Pb(100)/Ni₃S₂(10-11) by r²SCAN+rVV10 => work of separation 1.14 J/m², shortest distance across 2.64 Å, contact potential -0.82 eV
trigonal Pr₂O₃(0001)/SrSb₂O₆(11-20) by r²SCAN+rVV10 => work of separation 1.96 J/m², shortest distance across 1.94 Å, interface dipole -1.90 eV
I-42m Cu2WS4(001) on P-3m1 Er2O2Se(01-11) by r²SCAN+rVV10 => work of separation 0.40 J/m², shortest distance across 3.16 Å, interface dipole -0.26 eV
F-43m ZrCoBi(100) on Fm-3m NaF(100) by r²SCAN+rVV10 => work of separation 0.49 J/m², shortest distance across 2.02 Å, interface dipole 1.22 eV
GeSe(100)/MgF₂(100) by r²SCAN+rVV10 => work of separation 0.22 J/m², shortest distance across 2.94 Å, interface dipole 0.01 eV
F-43m BeTe(110) on Fd-3m ZnGa2O4(110) by r²SCAN+rVV10 => work of separation 1.91 J/m², shortest distance across 1.49 Å, interface dipole 0.03 eV
SiGe(110)/BaB₂Se₆(001) by r²SCAN+rVV10 => work of separation 1.01 J/m², shortest distance across 2.30 Å, interface dipole 0.60 eV
WSe₂(0001)/Ta₂O₅(100) by r²SCAN+rVV10 => work of separation 0.40 J/m², shortest distance across 3.08 Å, interface dipole -0.15 eV